First-principles data

compound	system	functional	remark	result
a-Si$_3$N$_4$ (NH$_2$ areal density = 4.3 nm⁻², NH areal density = 4.3 nm⁻²)	etch step (*N)3Si(OH) + H2O(g) → (*N)2Si(OH)2 + *NH (H2O breaking the Si-N back bond), at the Si that starts bonded to O at 1.65, N at 1.73, N at 1.78 and N at 1.79 Å, whose 1.79 Å bond breaks, 1.16 nm² cell	r2SCAN+rVV10	one patch of a glass that a learned potential made; one site of one small amorphous model; the surface is metastable, as it has a lower form	Si-O distance at the transition state (a bond that the reaction forms) 1.91 Å; N-H distance at the transition state (a bond that the reaction forms) 1.33 Å; O-H distance at the transition state (a bond that the reaction breaks) 1.17 Å; Si-N distance at the transition state (a bond that the reaction breaks) 2.10 Å; lower bound on the transition state's imaginary frequency 952 cm-1
α-cristobalite SiO$_2$(101) with 4.9 OCH$_3$ per nm²	etch step (*O)3Si(OCH3) + H2O(g) → (*O)3Si(OH) + CH3OH(g) (H2O replacing OCH3), 1.63 nm² cell	r2SCAN+rVV10	-	Si-O distance at the transition state (a bond that the reaction forms) 1.87 Å; O-H distance at the transition state (a bond that the reaction forms) 1.10 Å; O-H distance at the transition state (a bond that the reaction breaks) 1.35 Å; Si-O distance at the transition state (a bond that the reaction breaks) 1.81 Å; lower bound on the transition state's imaginary frequency 558 cm-1